DFT results

Q: What does hybrid DFT (HSE06) give for the (110) surface of PtNi2CuAl4 in P4mm (8.2 Å film) (remark: doubtful: it includes the strain energy of another functional's geometry)?
A: The surface energy is 1.38 J/m².

Q: What does hybrid DFT (HSE06) give for a (11$\bar{2}$0)-oriented O3 Pb1 Sn1 surface in R$\bar{3}$ (10.9 Å thick film)?
A: The surface energy is 0.62 J/m².

Task: estimate the DFT (LDA) result for a neutral copper interstitial in Cu1 P1 S1 in Pnma (24-atom supercell, elemental reference states) (remark: doubtful: it includes the strain energy of another functional's geometry).
Answer: formation energy 1.33 eV

Q: What does PBEsol+SOC give for Nb substituting for Mo in Ni2Mo3O8 in P63mc (1 in 6)?
A: The largest spin moment on one atom is 1.438 μB and the largest orbital moment on one atom, in size is 0.270 μB.

Task: estimate the DFT (r2SCAN) result for a substitutional bismuth impurity at the arsenic site in As1 Ca1 P1 Pd2 in I4mm (1 of 9 replaced).
Answer: lattice constant a 4.244 Å, lattice constant c 10.06 Å, mean distance from the doped site to its 5 nearest neighbours 2.758 Å and change in volume per atom 1.957 %

Task: estimate the DFT (r2SCAN) result for Cs3 K3 S1 Se3 Te2 in R3.
Answer: hole mass (harmonic mean over directions) 2.567 m_e, shear modulus (Hill average) 6.65 GPa, Young's modulus (Hill average) 17.20 GPa, energy of mixing from CsKTeSe and CsKSSe in the P3m1 structure 5.955 meV/atom, Poisson's ratio (Hill average) 0.293 and longitudinal speed of sound in a polycrystal 2.599 km/s

Task: estimate the DFT (r2SCAN) result for a (101)-oriented Al5 Ni2 Ru1 Ti2 surface in P4/mmm (5.7 Å thick film).
Answer: density of states within about 0.2 eV of the Fermi level 0.659 states/eV per atom

Q: What does DFT-PBEsol give for a neutral titanium vacancy in Te1 Ti1 in I4$_1$md (Te-rich limit, 36-atom supercell)?
A: The formation energy is 0.02 eV.

Q: What does HISS give for a (100)-oriented Ge2 Rh5 Si1 surface in Pbam (13.4 Å thick film) (remark: doubtful: it includes the strain energy of another functional's geometry)?
A: The surface energy is 1.92 J/m².

Task: estimate the LDA (VWN) result for Ir2 Ni1 in Immm.
Answer: density of states within about 0.2 eV of the Fermi level 1.113 states/eV per atom and mean Fermi velocity 3.651 10⁵ m/s

Q: What does PET-OMAD-S (machine-learned potential) give for a (100)-oriented P1 Rh3 Y1 surface in I4mm (7.9 Å thick film)?
A: The surface energy is 1.76 J/m².

Task: estimate the TASK result for an atomically thin sheet of CuC$_4$N$_2$H$_4$Cl$_2$.
Answer: ionization energy 5.78 eV

Q: What does DFT (r2SCAN) give for Zn substituting for Cu in CuBS2 in I-42d (25% Zn)?
A: The lattice constant a is 5.026 Å, the mean distance from the doped site to its 4 nearest neighbours is 2.310 Å and the change in volume per atom is 1.346 %.

Task: estimate the DFT (r2SCAN) result for a substitutional gallium impurity at the cadmium site in hexagonal LiCdBO$_3$ (1 of 6 replaced).
Answer: lattice constant a 8.207 Å, lattice constant c 3.313 Å, mean distance from the doped site to its 5 nearest neighbours 1.965 Å and change in volume per atom -0.698 %

Task: estimate the mBEEF result for a (100)-oriented Ba1 N1 O1 Y1 surface in Pca2$_1$ (7.1 Å thick film).
Answer: electron affinity 1.53 eV

Task: estimate the hybrid DFT (HSE06) result for a (110)-oriented Pd1 Pt5 surface in P4/mmm (5.9 Å thick film).
Answer: work function 5.63 eV